Calculated properties

compound  space group  system  theory  result
trigonal NbMo3SSe7  P3m1, no. 156  ε_biax = -0.8% in the (0001) plane  HSE06  electronic DOS in a window of about ±0.4 eV centered on the Fermi energy 0.177 states/eV per atom
BaLaNO  R3m  -1.6% biaxial strain in the (0001) plane  PBEsol  m_e* 0.71 m0
orthorhombic Sc2Ge3  Immm, no. 71  -  PBEsol  calculated band gap E_g 0.0 eV
orthorhombic CuZn2AlTe4  Aem2, no. 39  -  HSE06  ΔE vs. I-42m order 12.17 meV per atom